Simulation summary

r²SCAN gives Sr4O6S2 in P1 a theoretical VBM–CBM gap of 3.10 eV. r2SCAN+rVV10 predicts that YKO2 in R-3m has a theoretical VBM–CBM gap of 4.51 eV.